Simulation summary

r²SCAN run on a Si dangling bond (backed by three C) near the interface of nitrided SiO2 on the polar faces of 4H-SiC, 0.7 Å into the 4H-SiC from interface 1, the Si face, (0001), of 4H-SiC against nitrided SiO2, total charge 0, reaction: Si-F + H2O → Si-OH + HF (remark: one path at one site in one model; an end point may not be fully relaxed; not checked against measurements) finished: energy of the transition state relative to the neutral passivated site alone and H2O in the gas = 1.54 eV, energy of the final state relative to the neutral passivated site alone and H2O in the gas = 0.03 eV